{"formula": "GaHgIO6", "sg": "P312", "case": "(2-1-12) surface", "xc": "band alignment in G0W0 (on r2SCAN's bands)", "G₀W₀ ionization energy (IE) of the lowest-energy facet [eV]": 8.28, "electron affinity χ at the G_0W_0 level [eV]": 5.99}
{"formula": "PbCdB2O6", "sg": "R-3", "case": "(10-14) surface", "xc": "band alignment in G0W0 (on r2SCAN's bands)", "G₀W₀ ionization energy (IE) of the lowest-energy facet [eV]": 8.59, "electron affinity χ at the G_0W_0 level [eV]": 5.21}
{"formula": "NaAs4O6I", "sg": "P6/mmm", "case": "(0001) surface", "xc": "band alignment in G0W0 (on r2SCAN's bands)", "G₀W₀ ionization energy (IE) of the lowest-energy facet [eV]": 7.21, "electron affinity χ at the G_0W_0 level [eV]": 2.59}
{"formula": "OsSrO5", "sg": "P21/c", "case": "(11-1) surface", "xc": "band alignment in G0W0 (on r2SCAN's bands)", "G₀W₀ ionization energy (IE) of the lowest-energy facet [eV]": 8.00, "electron affinity χ at the G_0W_0 level [eV]": 4.72}
{"formula": "CsSb4O6I", "sg": "P6/mmm", "case": "(0001) surface", "xc": "band alignment in G0W0 (on r2SCAN's bands)", "G₀W₀ ionization energy (IE) of the lowest-energy facet [eV]": 6.99, "electron affinity χ at the G_0W_0 level [eV]": 2.80}
{"formula": "ZnPbLi2O4", "sg": "I-42m", "case": "(001) surface", "xc": "band alignment in G0W0 (on r2SCAN's bands)", "G₀W₀ ionization energy (IE) of the lowest-energy facet [eV]": 5.68, "electron affinity χ at the G_0W_0 level [eV]": 3.04}
{"formula": "CdSb2O4", "sg": "C2/m", "case": "(100) surface", "xc": "band alignment in G0W0 (on r2SCAN's bands)", "G₀W₀ ionization energy (IE) of the lowest-energy facet [eV]": 6.12, "electron affinity χ at the G_0W_0 level [eV]": 2.09}
{"formula": "PtP2S6", "sg": "C2", "case": "(001) surface", "xc": "band alignment in G0W0 (on r2SCAN's bands)", "G₀W₀ ionization energy (IE) of the lowest-energy facet [eV]": 7.02, "electron affinity χ at the G_0W_0 level [eV]": 5.07}